DFT results

Li4MgBi3 (space group #139) | GGA-PBE (remark: doubtful: the cell and its end members may not have kept one structure) | mixing energy relative to LiBi and LiMg in the P4/mmm structure -27.44 meV per atom
Li2MgBi (space group #123) | GGA-PBEsol (remark: doubtful: the cell and its end members may not have kept one structure) | mixing energy relative to LiBi and LiMg in the P4/mmm structure -133.7 meV per atom